Simulation summary

* amorphous HfO2 with 6.7 OH per nm², carrying the product of O-H* + MoO2Br2 → O-MoO2Br* + HBr, H2 adsorbed, 1.19 nm² cell: rev-vdW-DF2//r2SCAN+rVV10 (remark: not checked against measurements; one patch of a glass that a learned potential made) molecular ΔE$_{ads}$ (negative for binding) -0.11 eV